First-principles data

Ti4Sn2C3 (R-3m), (0001) surface | DFT (r2SCAN) | E$_{surf}$ 0.66 J/m²
aluminum tetraoxycarbide (Cmc2$_{1}$) | DFT (r2SCAN) | B$_{0}$ 138 GPa